Compound	Symmetry	Case	Functional	Result
monoclinic tin(II) sulfate	C2/c, No. 15	-	the Bethe-Salpeter equation (on r2SCAN's bands)	binding energy of the lowest singlet exciton by the Bethe-Salpeter equation 0.623 eV; height of the first bright exciton above the lowest singlet 287 meV; separation of the lowest singlet from the first that isn't dark 287 meV; total oscillator strength of the first bright exciton 0.58 per nm³; best-polarised oscillator strength of the first bright exciton 1.7 per nm³; height of the lowest singlet exciton above the lowest triplet 636.6 meV
trigonal KAgSc2O4	P-3m1, No. 164	-	the Bethe-Salpeter equation (on r2SCAN's bands)	binding energy of the lowest singlet exciton by the Bethe-Salpeter equation 0.554 eV; height of the first bright exciton above the lowest singlet 0.000 meV; total oscillator strength of the first bright exciton 6.61 per nm³; best-polarised oscillator strength of the first bright exciton 9.9 per nm³; height of the lowest singlet exciton above the lowest triplet 83.3 meV
triclinic uranyl oxide	P-1, No. 2	-	the Bethe-Salpeter equation (on r2SCAN's bands)	binding energy of the lowest singlet exciton by the Bethe-Salpeter equation 0.765 eV; height of the first bright exciton above the lowest singlet 76 meV; total oscillator strength of the first bright exciton 0.20 per nm³; best-polarised oscillator strength of the first bright exciton 0.6 per nm³; height of the lowest singlet exciton above the lowest triplet 489.3 meV
tetragonal CsB(OH)4·2H2O	P-42_1c, No. 114	gap: G0W0	the Bethe-Salpeter equation (on r2SCAN's bands)	binding energy of the lowest singlet exciton by the Bethe-Salpeter equation 1.136 eV; height of the first bright exciton above the lowest singlet 620 meV; separation of the lowest singlet from the first that isn't dark 0.000 meV; total oscillator strength of the first bright exciton 1.73 per nm³; best-polarised oscillator strength of the first bright exciton 5.2 per nm³; height of the lowest singlet exciton above the lowest triplet 151.3 meV